First-principles data

compound  space group  system  method  ¹¹B nuclear quadrupole coupling eQV_zz/h [MHz]  local spin population from Voronoi analysis [electrons]
h-BN  P63/mmc  C on B's site next to a vacancy of B, at the measured lattice, charge -1, spin 1/2, about Cs symmetry, nucleus: B with 3 N at 1.38 to 1.47 Å, 2.86 Å from the atom with the most spin  r²SCAN on HSE06 geometries  3.64  -0.006